{"compound": "In₂GaPAs₂", "space_group": "P3m1", "system": "neutral Ga-on-In antisite defect (next to 4 As), 24-atom supercell, elemental reference states", "method": "PBE", "defect formation enthalpy ΔHf [eV]": -0.3}